[HSE06+SOC] In0.375Al0.625P0.9375Sb0.0625/germanium interface, pseudomorphic on GaAs(110): valence band offset of In0.375Al0.625P0.9375Sb0.0625 with respect to Ge = -1.12 eV, calculated band gap of In0.375Al0.625P0.9375Sb0.0625 = 1.91 eV, calculated band gap of Ge = 0.711 eV
[HSE06+SOC] Al0.1875Ga0.8125N/Al0.75Ga0.25N interface, pseudomorphic on Al0.625Ga0.375N(0001) (remark: this method failed a lab check: barrier for holes): valence band offset of Al0.1875Ga0.8125N with respect to Al0.75Ga0.25N = 0.467 eV
[HSE06+SOC] Cd0.25Zn0.75O/Mg0.375Zn0.625O interface, pseudomorphic on ZnO(0001) (remark: this method failed a lab check: barrier for holes): valence band offset of Cd0.25Zn0.75O with respect to Mg0.375Zn0.625O = 0.398 eV
[a dielectric-dependent hybrid+SOC] β-Al0.25Ga1.75O3/β-Al0.75In0.5Ga0.75O3 on β-Al0.75In0.5Ga0.75O3(001) (remark: this method failed a lab check: barrier for holes): valence band offset of β-Al0.25Ga1.75O3 with respect to β-Al0.75In0.5Ga0.75O3 = 0.00825 eV
[a dielectric-dependent hybrid+SOC] CaSnO3/AgNbO3 on LaAl0.5Sc0.5O3(001): valence band offset of CaSnO3 with respect to AgNbO3 = -1.58 eV, calculated band gap of CaSnO3 = 5.12 eV, calculated band gap of AgNbO3 = 2.25 eV
[a dielectric-dependent hybrid+SOC] silver tantalate/strontium stannate interface, pseudomorphic on GdScO3(001): valence band offset of AgTaO3 with respect to SrSnO3 = 1.19 eV, calculated band gap of AgTaO3 = 3.28 eV, calculated band gap of SrSnO3 = 4.50 eV
[a dielectric-dependent hybrid+SOC] β-Al0.25Ga1.75O3/β-Al0.75In0.25GaO3 interface, pseudomorphic on β-Al0.75In0.25GaO3(001) (remark: this method failed a lab check: barrier for holes): valence band offset of β-Al0.25Ga1.75O3 with respect to β-Al0.75In0.25GaO3 = 0.0115 eV
[HSE06+SOC] Ge/GaP0.3125Sb0.6875 on In0.25Ga0.75As(110): valence band offset of Ge with respect to GaP0.3125Sb0.6875 = 0.0501 eV, calculated band gap of Ge = 0.340 eV
[a dielectric-dependent hybrid+SOC] silver niobate/NaTa0.5Sb0.5O3 interface, pseudomorphic on Ba0.5Pb0.5TiO3(001): valence band offset of AgNbO3 with respect to NaTa0.5Sb0.5O3 = 1.23 eV, calculated band gap of AgNbO3 = 2.27 eV, calculated band gap of NaTa0.5Sb0.5O3 = 4.85 eV
[a dielectric-dependent hybrid+SOC] calcium stannate/La0.5Y0.5LuO3 interface, pseudomorphic on PrScO3(001): valence band offset of CaSnO3 with respect to La0.5Y0.5LuO3 = -1.41 eV, calculated band gap of CaSnO3 = 4.61 eV, calculated band gap of La0.5Y0.5LuO3 = 6.45 eV
[HSE06+SOC] In0.3125Ga0.6875As/In0.625Al0.375P interface, pseudomorphic on In0.25Ga0.75As(001): valence band offset of In0.3125Ga0.6875As with respect to In0.625Al0.375P = 0.664 eV, calculated band gap of In0.3125Ga0.6875As = 0.809 eV
[a dielectric-dependent hybrid+SOC] AgTaO3/SrZrO3 on NdScO3(001): valence band offset of AgTaO3 with respect to SrZrO3 = 1.13 eV, calculated band gap of AgTaO3 = 3.19 eV, calculated band gap of SrZrO3 = 5.88 eV